First-principles data

4H-silicon carbide [#186], silicon-site chromium (Cr$_{Si}$), 4H polytype, charge 0, spin 1, on the quasi-cubic site of Si, about C3v symmetry, nucleus: C with 3 Si at 1.88 Å and 1 Cr at 1.97 Å, 1.97 Å from the atom with the most spin | PBEsol on HSE06 geometries | A$_{iso}$(¹³C): -16.2 MHz | axial component b of the carbon-13 hyperfine tensor (A∥ = a + 2b): -0.26 MHz | Voronoi spin population of the atom: -0.018 electrons
diamond (carbon), magnesium substitutional (Mg$_{C}$), charge +1, spin 3/2, about Td symmetry, nucleus: C with 4 C at 1.52 to 1.54 Å, 3.69 Å from the atom with the most spin, mean of 12 alike | DD-PBE0 on HSE06 geometries | A$_{iso}$(¹³C): 1.83 MHz | axial component b of the carbon-13 hyperfine tensor (A∥ = a + 2b): 0.58 MHz | Voronoi spin population of the atom: 0.010 electrons